First-principles data

compound	symmetry	method	bulk modulus K [GPa]	measured
tetragonal MgVPd2	P4/mmm	PBEsol	148	-
GaTaO4	F-43m	MACE-MPA-0+D3(BJ) (machine-learned potential)	81	-
monoclinic Au2CdSiS3Te	Cm	PET-MAD-S 1.6 (machine-learned potential)	34	-
orthorhombic CGe7	Pmm2	PBEsol	81	-
BaSrCu4O4	I-4m2	PBEsol	79	-
cubic PdCu7	Fm-3m	MACE-MPA-0 (machine-learned potential)	137	-
orthorhombic GeO2	Fddd	PBEsol	182	GeO2 (rutile type, P42/mnm): bulk modulus 265 GPa (K' fixed at 4, high-pressure X-ray diffraction)
Zn2InSb2	P-3m1	HSE06	44	-
GaAlP2	Pmm2	r2SCAN	89	-
Hf4O	Pm-3m	MACE-MPA-0 (machine-learned potential)	142	-
tetragonal AgGaSnO4	I-4	PBEsol	57	-
tetragonal Ba4HfGe3O12	P4/mmm	PBEsol	168	-
cubic Na3PTe4	I-43m	SevenNet-l3i5 (machine-learned potential)	17	-
hexagonal YZrB4	P6/mmm	r2SCAN	202	-
orthorhombic Y4PSb3	Cmmm	r2SCAN	69	-
hexagonal Ag4CuAl5	P-6m2	PBEsol	110	-